Simulation summary

r²SCAN+rVV10 gives the band of the torsion of OH bonded to Si (mixed with the bend of OH bonded to Hf; one mode per cell) at the reacting site after the step O-Hf(C5H5)(NMe2)(OH)* + H2O → O-Hf(C5H5)(OH)2* + HNMe2 (earlier: HfCp(NMe2)3 binds at O-H and loses NMe2 as HNMe2, then H2O replaces the grafted group's NMe2 with OH, releasing HNMe2) on Q³ α-cristobalite SiO2(101) surface (4.9 SiOH nm⁻²) (1.6 nm² cell) (remark: such values missed their lab check in r2SCAN+rVV10; the product may have lower forms) a harmonic frequency ω of 755 cm⁻¹ and a harmonic vibrational frequency upon H-to-D isotopic substitution of 533 cm⁻¹.